Task: estimate the rev-vdW-DF2 result for VSe4 (C2/c).
Answer: ΔE_f -0.41 eV/atom

Q: What does GGA-PBEsol give for BaTl2 (P63/mmc) (remark: doubtful)?
A: The near-Fermi-level density of states (DOS, window half-width ≈ 0.2 eV) is 0.182 states/eV per atom.

Task: estimate the LAK result for rhombohedral Pb2ZrRuO6 (R3m) (at the lattice parameters of Pb2ZrSnO6).
Answer: net magnetic moment μ 0.20 μ_B/atom

Task: estimate the BLYP result for monoclinic CdZn3O4 (Pm) (-3% isotropic strain within the (001) plane).
Answer: strain energy 12.08 meV per atom and half-trace of the in-plane stress tensor (compression negative) -4.645 GPa